Computed values

| Crystal | Space group | System | Method | Sn displacement from the ideal lattice site, charge state +1 [Å] |
|---|---|---|---|---|
| B-Nb2O5 | C2/c | Sn_{Nb} center | DD-RSH-CAM | 0.17 |